First-principles data

Within PBEsol, Ti2V2Si2C (Cm) (remark: doubtful: the cell and its end members may not have kept one structure) is found to have a formation energy referenced to the C2/m phases of Ti$_{2}$V$_{2}$C$_{3}$ and Ti$_{2}$V$_{2}$Si$_{3}$ of 73.11 meV per atom.

CdGa2GeO6 (C2/c) was studied in r2SCAN, where its unit-cell edge length a equals 9.043 Å, its cell length b equals 10.78 Å, its lattice parameter c equals 5.828 Å, its density ρ equals 5.441 g cm⁻³, its average nearest-neighbor distance equals 1.854 Å and its interaxial angle β in the conventional cell equals 115.4 degrees.